DFT results

With DFT-r2SCAN, we obtain for the (2 1 0) RhNb$_2$B$_2$ surface in P4/mnc a work function of 4.55 eV.

With r²SCAN+rVV10, we obtain for a (10-13)-oriented surface of indium monotelluride (InTe) in P6$_3$/mmc a work function of 4.32 eV.

With r²SCAN+rVV10, we obtain for the (0 0 1) TaAsS surface in Immm a work function of 5.00 eV.

With r²SCAN+rVV10, we obtain for the (11-20) Ba$_3$P surface in P6$_3$/mcm a work function of 2.46 eV.

With r²SCAN+rVV10, we obtain for the (0001) Y$_2$N surface in R-3m a work function of 3.95 eV.

Calculations on the (1 1 2) Cu$_2$ScSi$_2$ surface in I4/mmm with DFT-r2SCAN yield a work function of 4.63 eV.

Calculations on the (1 1 0) ReW surface in P4/nmm with DFT-r2SCAN yield a work function of 5.00 eV.

Calculations on the (1 1 0) Be$_2$NiCo surface in Pmc2$_1$ with DFT-r2SCAN yield a work function of 4.34 eV.

With r²SCAN+rVV10, we obtain for a (10-11)-oriented surface of scandium monosulfide (ScS) in P6$_3$/mmc a work function of 3.62 eV.

Calculations on the (0 0 1) BiYTe surface in P4/nmm with r²SCAN+rVV10 yield a work function of 5.39 eV.

Calculations on the (01-15) Ga$_2$NaAs$_2$ surface in R-3m with DFT-r2SCAN yield a work function of 4.02 eV.

With DFT-r2SCAN, we obtain for the (1 0 3) AlZnRu$_2$Sc$_4$ surface in P4/mmm a work function of 3.54 eV.

Calculations on the (0 2 1) NbTa$_2$B$_2$ surface in Cmmm with DFT-r2SCAN yield a work function of 4.51 eV.

Calculations on the (2 4 -1) Dy$_2$GeSe surface in C2/c with DFT-r2SCAN yield a work function of 3.76 eV.

With DFT-r2SCAN, we obtain for the (1 0 3) CuNdSb$_2$ surface in P4/nmm a work function of 4.10 eV.

With DFT-r2SCAN, we obtain for the (3 1 0) Ag$_4$Mg$_8$Ca surface in I4/mmm a work function of 3.76 eV.